Computed values

Compound	Symmetry	Case	Theory	Remark	Result
ZrZnGa2	P4/mmm	-	LDA	-	mean density of states in a window of roughly ±0.2 eV centred on EF 0.277 states/eV per atom; average Fermi velocity 8.106 10⁵ m/s
HgGaAsS	R3m	-	HSE06	-	calculated band gap 0.84 eV
TlHfS2Cl	P2_1/m	-3% uniaxial strain along [010]	PBEsol	without LO-TO splitting	highest Γ-point phonon frequency 334 cm⁻¹
B2PSb	P-4m2	+3.38% shear strain between [110] and [001]	GW (G₀W₀@PBE)	-	calculated minimum direct band gap 1.172 eV
wolframite-type zinc molybdate	-	-	HSE06+BSE	-	index of refraction n at a wavelength of 589 nm accounting for electron-hole attraction 2.482
MgGa2SnN4	Pmm2	-	PBEsol on HSE06 bands + SOC	-	directionally averaged electron mobility at 300 K 1401 cm² V⁻¹ s⁻¹; one-third of the trace of the hole mobility tensor at 300 K 20.42 cm² V⁻¹ s⁻¹
GaAl2P3	I-4m2	-	LDA	-	average volume per atom 20.2 Å3/atom
calcium metatantalate	P4/mmm	-	mBEEF	-	E_form -3.20 eV/atom
AgCdScSe3	Cm	-	r²SCAN	doubtful	mh* (harmonic average over directions) 0.662 mₑ
MoW2Co	Ama2	-	PBEsol	-	E_form 0.10 eV/atom
stannite-type Cu2CdSiTe4	-	-	r²SCAN	-	largest normal-mode wavenumber at the simulation cell's Brillouin-zone center 350.2 cm⁻¹
delafossite copper indium oxide	-	+3.6% shear strain between [11-20] and [1-100]	r²SCAN	-	ΔE vs. the undeformed cell 3.014 meV per atom; σ_shear 1.961 GPa
MgZn2SSe2	I-4m2	-	N12-SX	-	calculated minimum direct band gap 3.217 eV
Ag4Al3	Immm	+1% biaxial strain in the (001) plane	BEEF-vdW	-	average volume per atom 17.5 Å3/atom
LaIBr2	Cmc2_1	-	rVV10	-	average volume per atom 34.7 Å3/atom
BaSrCd2O2S2	P3m1	-	MACE-MPA-0 (machine-learned potential)	-	average volume per atom 23.4 Å3/atom